Computed values

r2SCAN+rVV10 run on otherwise clean Si(001)-2×1, reaction SiH2Cl* → SiH2* + Cl* (decomposition of an adsorbed fragment; the group's Cl moves to a surface Si atom that is three or more bonds from its site, and its Si atom bonds to a surface Si atom that is two bonds from its site) at the two atoms of one dimer (Si-SiH2Cl and Si-Cl), 2.36 nm² cell finished: ZPE correction to the barrier = -0.01 eV
r2SCAN+rVV10 run on a-SiO₂ at a surface coverage of 4.1 OH/nm², reaction O-H* + SiH2Me2 → O-SiHMe2* + H2 (first ligand exchange), in-plane supercell area of 1.45 nm² (remark: one patch of a glass that a learned potential made) finished: zero-point energy correction to the activation barrier from the adsorbed state = -0.13 eV, zero-point correction to E_TS − E(separated reactants) = -0.10 eV, zero-point vibrational energy (ZPVE) correction to the adsorption energy prior to reaction = 0.03 eV, reaction zero-point energy change ΔZPE (infinitely separated reactants to infinitely separated products) = -0.20 eV